Calculations on VAl2Fe (#69) with MACE-MPA-0 (machine-learned potential) (remark: doubtful: the cell and its end members may not have kept one structure) yield an energy relative to the composition-weighted average of VAl3 and VFe3 in their I4/mmm forms of 1.764 meV/atom.